compound & space group & case & functional & calculated band gap [eV] \\
\hline
ordered Mg$_{0.4}$Hg$_{0.6}$S$_{0.8}$Se$_{0.2}$ & I$\bar{4}$m2, no. 119 & - & WC & 0.40 \\
(010) AuSnSbTe$_{3}$ surface & P2$_{1}$/m, no. 11 & t$_{film}$ = 6.4 Å & HISS & 0.92 \\